Simulation summary

crystal, space group, case, method, remark, highest phonon wavenumber at q = 0 (without LO–TO splitting) [cm⁻¹]
Mo2TiSi3, "Amm2, No. 38", +1.5% [010] uniaxial strain, r²SCAN, without LO-TO splitting, 399
RbBaAs, "P63/mmc, No. 194", -, optPBE-vdW, without LO-TO splitting, 116